First-principles data

Mo(110) (clean surface), reaction Mo(NtBu)2(NMe2)2 → Mo(NtBu)(NMe2)2* + NtBu* (Mo(NtBu)2(NMe2)2 = bis(tert-butylimido)bis(dimethylamido)molybdenum) at a full inhibitor layer of aniline (bound by aniline → C6H6N* + ½ H2; 2.6 per nm²), less one molecule per cell,, 1.54 nm² supercell, gas pressure 10 Pa
functional: transition-state theory on rev-vdW-DF2//r²SCAN+rVV10
remark: not checked against measurements; the product can fall back, so it assumes a further step that takes 1 s; with estimated vibrations
log10(r_net / s⁻¹) per site at 150 °C, competing reactions neglected: -28.0
log10(r_net / s⁻¹) per site at 250 °C, competing reactions neglected: -26.4
log10(r_net / s⁻¹) per site at 350 °C, competing reactions neglected: -25.2

amorphous SiO2 with an OH coverage of 4.1 nm⁻², etch step (*O)3Si(OH) + HCl(g) → (*O)2SiCl(OH) + *OH (HCl breaking the Si-O back bond), reactant-state bonds at one Si centre: r(Si–O) = 1.60/1.63/1.64/1.64 Å, cell area = 1.45 nm²
functional: HSE06-D3(BJ)//r²SCAN+rVV10
remark: not checked against measurements; one patch of a glass that a learned potential made; one site of one small amorphous model; the surface is metastable, as it has a lower form
adsorption energy before reaction (negative if bound): -0.37 eV
product energy with respect to the separated reactants: -0.53 eV
best-site reaction energy, ΔEr, with the separated reactants as the zero of energy: -1.06 eV